According to hybrid DFT (HSE06), Ta3VN4 (P-6m2) has a calculated gap between the highest occupied and lowest unoccupied levels of 0.000 eV.
According to DFT (LDA), a Nb dopant on a W site (site 3 of 3) in W3MoS2Te6 (No. 25) (1/6 substitution) has a calculated gap between the highest occupied and lowest unoccupied levels of 0.000 eV.
At the vdW-DF-cx level, a Re dopant on a Zn site in zinc telluride (ZnTe) (No. 181) (1/12 substitution) shows a calculated gap between the highest occupied and lowest unoccupied levels of 0.000 eV.
According to hybrid DFT (HSE06), a Ga dopant on a Zn site (next to 4 Se) in Hg4Zn2Se3Te3 (No. 156) (1/6 substitution) has a calculated gap between the highest occupied and lowest unoccupied levels of 0.000 eV.
At the hybrid DFT (HSE06) level, an As dopant on a S site (site 3 of 4) in Pb5Sn3S4Se4 (No. 25) (25% As substitution) shows a calculated gap between the highest occupied and lowest unoccupied levels of 0.000 eV.
According to DFT (r2SCAN), a neutral O interstitial in Ca2MnWO6 (P21/c) (40-atom cell) (remark: not the ground state) has a calculated gap between the highest occupied and lowest unoccupied levels of 0.120 eV.
At the hybrid DFT (HSE06) level, a neutral vacancy on the O sublattice (site 4 of 4) in sodium permanganate (NaMnO4) (No. 14) (simulation box of 24 atoms) shows a calculated gap between the highest occupied and lowest unoccupied levels of 2.215 eV, a net spin magnetization integrated over the cell of 2 Bohr magnetons and a largest on-site spin moment of 0.826 Bohr magnetons.
At the DD-RSH-CAM level, a neutral vacancy on the H sublattice (site 2 of 2) in CsH4MnO2F4 (No. 15) (simulation box of 24 atoms) shows a calculated gap between the highest occupied and lowest unoccupied levels of 7.272 eV, a net spin magnetization integrated over the cell of 7 Bohr magnetons and a largest on-site spin moment of 3.860 Bohr magnetons.
At the RS-DDH level, a neutral Se-on-Bi antisite in MnBi2Se4 (I41/amd) (28-atom cell) shows a calculated gap between the highest occupied and lowest unoccupied levels of 0.148 eV and a largest on-site spin moment of 4.351 Bohr magnetons.
At the r²SCAN0 level, perovskite YTiO3 (Pnma) shows a calculated gap between the highest occupied and lowest unoccupied levels of 3.369 eV and a largest on-site spin moment of 0.753 Bohr magnetons. Measurements on YTiO3 (Pnma) find an ordered moment of 0.77 μB (powder, for Ti, low temperature, neutron diffraction).
At the DSH level, MgCd2SnO4 (No. 38) shows a calculated gap between the highest occupied and lowest unoccupied levels of 1.542 eV.
At the DFT (LDA) level, an As dopant on a Sb site (site 2 of 6) in In3Ga5Sb8 (No. 25) (1/16 substitution) shows a calculated gap between the highest occupied and lowest unoccupied levels of 0.000 eV.
According to RS-DDH, a Bi dopant on a Sb site in Sb2VO5 (No. 2) (1/8 substitution) has a calculated gap between the highest occupied and lowest unoccupied levels of 3.150 eV, a net spin magnetization integrated over the cell of 0.000 Bohr magnetons and a largest on-site spin moment of 0.998 Bohr magnetons.
According to DFT (LDA), tetragonal zinc phosphide has a calculated gap between the highest occupied and lowest unoccupied levels of 0.165 eV.
According to hybrid DFT (HSE06), a Sb dopant on a Fe site in BaLa2FeS5 (No. 140) (1/4 substitution) has a calculated gap between the highest occupied and lowest unoccupied levels of 0.862 eV, a net spin magnetization integrated over the cell of 11 Bohr magnetons and a largest on-site spin moment of 3.464 Bohr magnetons.
At the DFT (PBEsol) level, hafnium triselenide (HfSe3) (No. 11) shows a calculated gap between the highest occupied and lowest unoccupied levels of 0.175 eV.
According to hybrid DFT (HSE06), a Re dopant on a Mg site in alpha-magnesium sesquicarbide (12.5% Re substitution) (remark: doubtful: the moment doesn't fit the electron count, so bands are partly filled on this k-mesh) has a calculated gap between the highest occupied and lowest unoccupied levels of 0.000 eV, a net spin magnetization integrated over the cell of 0.501 Bohr magnetons and a largest on-site spin moment of 0.259 Bohr magnetons.
At the DFT (PBEsol) level, a C dopant on a Ge site (site 2 of 3) in Sn2Ge3Si7 (No. 6) (1/6 substitution) shows a calculated gap between the highest occupied and lowest unoccupied levels of 0.000 eV.
At the hybrid DFT (HSE06) level, CdHg3S2Te2 (No. 160) shows a calculated gap between the highest occupied and lowest unoccupied levels of 0.000 eV.
According to AM05, a neutral Cu interstitial in Rb2As3 (Fmmm) (30-atom cell) has a calculated gap between the highest occupied and lowest unoccupied levels of 0.000 eV.
According to hybrid DFT (HSE06), CdSnSe2 (P-1) has a calculated gap between the highest occupied and lowest unoccupied levels of 0.055 eV.
At the MS-PBEl level, a Pb dopant on a Cu site in copper zinc tin sulfide (Cu2ZnSnS4) (No. 121) (1/10 substitution) shows a calculated gap between the highest occupied and lowest unoccupied levels of 0.000 eV.
According to vdW-DF2, a Ni dopant on a Ti site (6-fold site) in Ti4AlN3 (No. 194) (12.5% Ni substitution) has a calculated gap between the highest occupied and lowest unoccupied levels of 0.000 eV.
According to r²SCAN+D3(BJ), InSb2Se3 (P-3m1) has a calculated gap between the highest occupied and lowest unoccupied levels of 0.000 eV.